{"compound": "Hf2N2ClBr", "space_group": "R3m", "method": "DFT-LDA", "hole mass (harmonic mean over directions) [m_e]": 0.963, "shear modulus (Hill average) [GPa]": 27.86, "Young's modulus (Hill average) [GPa]": 72.79, "elastic constant C11 [GPa]": 198.1, "elastic constant C12 [GPa]": 95.39}
{"compound": "laitakarite (Bi4Se3)", "method": "HSE03", "calculated gap between filled and empty levels [eV]": 0.155}